Computed values

| crystal | symmetry | case | method | remark | result |
|---|---|---|---|---|---|
| the gas-phase reaction WO(NH2)4 → WO(NH2)3 + NH2 | - | - | a collision-limit estimate on r²SCAN-D4//PBE0-D3(BJ) | not checked against measurements | upper-limit estimate of log10(k∞ / s⁻¹) at T = 200 °C -12.3; upper-limit estimate of log10(k∞ / s⁻¹) at T = 300 °C -6.8; upper-limit estimate of log10(k∞ / s⁻¹) at T = 400 °C -2.9 |
| a Ge dangling bond (backed by three Ge) near the interface of GeO2 on Ge(001) | - | 0.9 Å into the Ge from interface 1, total charge -1, reaction: Ge-H + H in a bond of the channel → bare Ge + H2 | r2SCAN meta-GGA | one path at one site in one model; the bonds that change differ from those named; not checked against measurements | energy of the initial state relative to the neutral dangling bond alone, H2 in the gas and an electron at the conduction edge of Ge 0.75 eV; energy of the transition state relative to the neutral dangling bond alone, H2 in the gas and an electron at the conduction edge of Ge 1.24 eV; energy of the final state relative to the neutral dangling bond alone, H2 in the gas and an electron at the conduction edge of Ge -0.37 eV |
| zinc blende AlN with Mg on 8.33% of the cation sites and Ti on 8.33% of the cation sites | - | stress-free, one quasi-random Al40Mg4Ti4N48 cell | r²SCAN+rVV10 | - | average Bader charge of Al 2.49 e; average Bader charge of Ti 2.02 e; average Bader charge of Mg 1.69 e; average Bader charge of N -2.38 e |
| orthorhombic MoN | Pnma | Al diffusing by the vacancy mechanism, substituting for Mo, with an Mo vacancy partner, cell setting b < c < a | RPBE on r²SCAN geometries | the same calculation in r2SCAN missed its lab check; the perfect host can distort, which makes this less sure; a structure wasn't relaxed in its final electronic state | activation energy of diffusion at a fixed vacancy concentration 2.30 eV |
| gas-phase ion-pair formation e⁻ + GeMeCl → GeCl⁺ + CH3⁻ + e⁻ | - | - | B2GP-PLYP-D3(BJ)//ωB97X-D3(BJ) | not checked against measurements | thermochemical threshold Eth(0 K) 10.05 eV |
| HCN on Ru(10-11) | - | - | RPBE//rev-vdW-DF2 | the same calculation in rev-vdW-DF2 missed its lab check on binding energies | harmonic Gibbs free energy of adsorption at 10 Pa and 200 °C -0.37 eV; harmonic Gibbs free energy of adsorption at 10 Pa and 300 °C -0.11 eV; harmonic Gibbs free energy of adsorption at 10 Pa and 400 °C 0.14 eV |
| bare amorphous Al2O3 | - | Si atom (in SiH3; bonded to 3 H, and to O of the surface) of reacted SiH4 (split into SiH3 (on O) and H (on Al)), coverage 0.90 per nm² | HSE06 ΔSCF on r²SCAN+rVV10 geometries | not checked against measurements; one small patch, and a learned potential made the glass; other products may be lower | Si 2p3/2 XPS peak shift in binding energy, referenced to Si with 4 bonded H neighbours in SiH4 vapour 0.29 eV |
| amorphous InGaZnO4 of low density (4.75 g/cm³) | - | O atom (bonded to 1 In, 1 Ga and 1 Zn; 2.97 Å from the defect) at an O vacancy (charge +2; the missing O was bonded to 1 In and 1 Ga; nearest metals In at 2.4 Å, Ga at 2.5 Å, In at 3.0 Å, Ga at 3.3 Å and Zn at 3.3 Å) | r2SCAN meta-GGA | such values missed their lab check; a learned potential made the glass; includes a lasting rearrangement of the glass; the sign means little, as η is near 1 | ¹⁷O QCC (C_Q) 4.21 MHz; electric-field-gradient (EFG) asymmetry η 0.91 |